## monoclinic zirconia, (Mg(Zr) + Ta(Zr)) complex, charge -2, spin 1/2, about C1 symmetry, nucleus: Zr with 7 O at 2.06 to 2.28 Å, 3.45 Å from the atom with the most spin
PBEsol on HSE06 geometries results
remark: not checked against measurements
CQ(⁹¹Zr): -22.1 MHz